reaction Ir(C2H4)2(Cp)* → Ir(cyclo[CCHCHCHCH])(C2H4)2* + H* on Si-terminated IrSi(011) (axes b < a < c) / harmonic transition-state theory on RPBE//rev-vdW-DF2 (remark: the barrier may be far too high, as the path may not begin at the reactant's lowest pose; the reactant is unbound in this method, so this means little) / log₁₀ of the forward rate constant kf (s⁻¹) at 200 °C: 5.0 / log₁₀ of the forward rate constant kf (s⁻¹) at 300 °C: 6.5 / log₁₀ of the forward rate constant kf (s⁻¹) at 400 °C: 7.7
elementary step CNH2* → NH2* + C* on Ti5Si3(0001) with mixed Si/Ti termination / harmonic transition-state theory on optB88-vdW//rev-vdW-DF2 (remark: the same calculation in rev-vdW-DF2 missed its lab check on barriers; the program warned about an electronic state; a lower path, on which other bonds change too, may exist) / log₁₀ of the forward rate constant kf (s⁻¹) at 200 °C: 2.0 / log₁₀ of the forward rate constant kf (s⁻¹) at 300 °C: 4.0 / log₁₀ of the forward rate constant kf (s⁻¹) at 400 °C: 5.5
the reaction Al(hfac)I2* → Al(hfac)I* + I* on Al/Cu-terminated θ-CuAl2(101), hfac: hexafluoroacetylacetonate / harmonic transition-state theory on optB88-vdW//rev-vdW-DF2 (remark: the same calculation in rev-vdW-DF2 missed its lab check on barriers) / log₁₀ of the forward rate constant kf (s⁻¹) at 200 °C: 11.0 / log₁₀ of the forward rate constant kf (s⁻¹) at 300 °C: 11.2 / log₁₀ of the forward rate constant kf (s⁻¹) at 400 °C: 11.4 / base-10 logarithm of the per-site reverse rate constant in s⁻¹ at 300 °C and unit coverages: 5.1 / log10 of the reactive sticking coefficient at 300 °C: 0.0
reaction chd* → cyclo[CH2CHCHCHCHCH]* + H* on Mo(110) precovered with 2.3 (EtCp) per nm², 1.75 nm² cell, chd: 1,3-cyclohexadiene / harmonic transition-state theory on RPBE//rev-vdW-DF2 (remark: may be too fast, as any rise to the separated fragments isn't counted; the reactant is unbound in this method, so this means little) / log₁₀ of the forward rate constant kf (s⁻¹) at 200 °C: 11.8 / log₁₀ of the forward rate constant kf (s⁻¹) at 300 °C: 12.1 / log₁₀ of the forward rate constant kf (s⁻¹) at 400 °C: 12.3